HSE06-D3(BJ)//r²SCAN+rVV10 predicts that the reaction In(CH3)3(g) → In(CH3)2* + CH3* (dissociative adsorption; the two halves go to the two atoms of one dimer) at whichever two nearby dimer atoms give the lowest path (bare Si and bare Si) on pristine Si(001)(2×1) (cell area 2.36 nm²) (remark: not checked against measurements) has a reactant adsorption energy (negative if bound) of -0.75 eV, a reaction energy ΔE_r with respect to the isolated reactants of -3.26 eV and a reaction energy (from the separated reactants to the product, at the best site found) of -3.41 eV.